[r2SCAN] Hg3Zn4S3Te4 in R3m: formation energy per atom = -0.42 eV per atom
[PBEsol] ordered In0.25Ga0.5Al0.25As in I-4: harmonic mean of the directional hole effective masses = 0.091 m₀, arithmetic mean of the Voigt and Reuss shear moduli = 37.09 GPa, E_VRH = 93.80 GPa, elastic stiffness coefficient c11 = 100.7 GPa, elastic stiffness coefficient c12 = 49.55 GPa
[r2SCAN] RaMgAsH in P3m1: formation energy per atom = -0.92 eV per atom
[r2SCAN] Pb2STe in R3m, +0.5% biaxial strain in the (0001) plane: E_strained − E_unstrained = 0.326 meV/atom, avg. in-plane stress (+ = tension) = 0.356 GPa
[WC] C4H9NO2Se in P-1: calculated Eg (direct) = 3.902 eV
[HSE06] V2NbIr3 in P4/mmm: incompressibility = 301 GPa
[PET-OMat-S (machine-learned potential)] PdCu5 in P4/mmm: incompressibility = 147 GPa
[r2SCAN] Al6Cu3Pt in P3m1, biaxially strained by +1.2% in the (0001) plane: strain perpendicular to the (0001) plane = -0.503 %
[SevenNet-l3i5 (machine-learned potential)] SnCdMg2Se4 in C2: incompressibility = 55 GPa
[HSE06] IrFe2B3 in R32: elastic stiffness coefficient c33 = 751.3 GPa, elastic stiffness coefficient c44 = 227.4 GPa, νH = 0.294, longitudinal acoustic velocity (polycrystalline average) = 7.141 km/s, isotropic aggregate VS = 3.858 km/s, θD^el = 621.6 K
[HSE06] ZrLa2MgO6 in R-3, biaxially strained by +1% in the (0001) plane: calculated Eg (direct) = 5.985 eV, median optical transition energy = 10.19 eV, E_strained − E_unstrained = 2.675 meV/atom, avg. in-plane stress (+ = tension) = 3.542 GPa
[r2SCAN] CsCdInCl6 in P312 (remark: without LO-TO splitting): highest-frequency Γ mode without LO–TO splitting = 268 cm⁻¹
[LDA] C2N2Se in Cmce, under 8 GPa pressure (remark: without LO-TO splitting): highest-frequency Γ mode without LO–TO splitting = 2259 cm⁻¹
[r2SCAN] Al2SiSe in R-3m: formation energy per atom = -0.13 eV per atom
[MGGAC] TiSnF6 in Fm-3m: optical absorption threshold at 10 per micron = 4.275 eV, R at 589 nm = 6.926 %, index of refraction at 589 nm = 1.714, imaginary refractive index (589 nm) = 0.000, index of refraction at 193 nm = 2.198, imaginary refractive index (193 nm) = 1.695
[r²SCAN-L] ordered Sr3Al0.5In0.5O in Fm-3m: near-Fermi-level density of states (DOS, window half-width ≈ 0.2 eV) = 0.909 states/eV per atom